Simulation summary

Compound; Method; Remark; Result
Nb(110) (Im-3m) grown on PdSe2(001) (Pbca); r2SCAN+rVV10; this method failed a lab check: work of separation; separation work 2.87 J/m2
FeSn2(101) (I4/mcm) grown on MoSi2(101) (I4/mmm); r2SCAN+rVV10; -; "separation work 2.13 J/m2; closest atomic contact across the interface 2.29 Å; Φ(FeSn2) − Φ(MoSi2) -0.82 eV"
KO(110) (Cmce) grown on ThSiO4(100) (I4_1/amd); r2SCAN+rVV10; -; "separation work 1.33 J/m2; closest atomic contact across the interface 2.27 Å; interface dipole potential -3.22 eV"
double-layer CuTe2Cl; r2SCAN+rVV10; -; "interfacial work of separation 0.326 J/m2; interlayer shear force constant per unit area 20.8 GPa/nm; vdW gap between facing atomic planes 2.613 Å"
Cd(0001) coating on Ta-terminated TaN(0001) (tungsten carbide structure); r2SCAN+rVV10; -; "ideal work of separation (W_sep) 2.95 J/m2; metal–substrate work of adhesion W_a (not exceeding 2σ_metal) 0.92 J/m2; angle of contact 0 deg; interfacial spacing d 2.49 Å"
YF3(010) (Pnma) grown on ZrSe3(001) (P2_1/m); r2SCAN+rVV10; -; "separation work 0.23 J/m2; closest atomic contact across the interface 3.04 Å; interface dipole potential -0.01 eV"
Ti2InN(0001) (P6_3/mmc) grown on ZrO2(111) (Fm-3m); r2SCAN+rVV10; this method failed a lab check: work of separation; separation work 2.17 J/m2
MgAl2O4(110) (Fd-3m) grown on MnF2(100) (P4_2/mnm); r2SCAN+rVV10; -; "separation work 1.33 J/m2; closest atomic contact across the interface 1.91 Å; interface dipole potential -0.24 eV"
P63/mmc InSe(0001) on P43212 ZnP2(001); r2SCAN+rVV10; -; "separation work 0.27 J/m2; closest atomic contact across the interface 2.90 Å; interface dipole potential -0.22 eV"
Zr3Al3C5(0001) (P6_3/mmc) grown on Ge2ON2(100) (Cmc2_1); r2SCAN+rVV10; this method failed a lab check: work of separation; separation work 3.56 J/m2
HoHg(110) (Pm-3m) grown on CsHgF3(110) (Pm-3m); r2SCAN+rVV10; this method failed a lab check: work of separation; separation work 3.55 J/m2
F-43m InP(110) on P63/mmc Al5C3N(0001); r2SCAN+rVV10; -; "separation work 0.48 J/m2; closest atomic contact across the interface 2.52 Å; interface dipole potential 0.61 eV"